Calculated properties

Calculations on a chromium-on-silicon substitution in low quartz (silica) (N↑ − N↓ equivalent to 3 μB at q = -1 and 4 μB at q = -2, higher-lying local minimum at q = -2) with DFT (r2SCAN) (remark: one charge would lose its carrier to a band) yield a mass-weighted displacement ΔQ between the charge states (-1/-2) of 3.48 amu^½ Å and a largest displacement of an atom between the charge states (-1/-2) of 0.37 Å. With ωB97M-V//r2SCAN+rVV10, we obtain for the reaction O-H* + SiMe3(NMe2) → O-SiMe3* + HNMe2 (first ligand exchange) on hydroxylated bixbyite Y2O3(111) surface with a bridging OH density of 3.1 nm⁻² (in-plane supercell area 1.94 nm²) (remark: not checked against measurements) an adsorption energy before reaction (negative if bound) of -0.85 eV, a reaction energy (from the separated reactants to the separated products) of -1.12 eV, a reaction energy (from the separated reactants to the adsorbed products, before desorption) of -2.14 eV and a desorption energy of the gaseous product of 1.02 eV.